Calculated properties

Formula  Symmetry  System  Method  Remark  Surface energy σ [J/m2]
Mn2Ga3  P-3m1  (10-10) face  r2SCAN  -  1.22
YSb3Se6  P2_1/m  (20-1) face  r2SCAN+rVV10  perhaps lowered by a distortion  0.31
Ti6Ni7Al16  Fm-3m  (331) surface, no spin  r2SCAN  -  2.00
LaCu3Ni4O12  Im-3  (110) face  r2SCAN  -  1.31
Y3Au  Pnma  (110) surface  r2SCAN  -  1.10
orthorhombic NiGe  Pnma  (011) face, ISPIN = 1  r2SCAN  -  1.32
Ca6ZrO8  Fm-3m  (100) face  r2SCAN  -  0.83
MgNiSnO4  Imma  (101) face  r2SCAN  -  1.51
KCdGeAs2  P-1  (110) face  r2SCAN+rVV10  -  0.44
CdGaSbTe  R3m  (11-20) face  r2SCAN+rVV10  -  0.48
NaRhTe2  P-3m1  (10-12) face  r2SCAN  -  0.44
Zr3AlO  Cmcm  (010) face  r2SCAN  -  1.59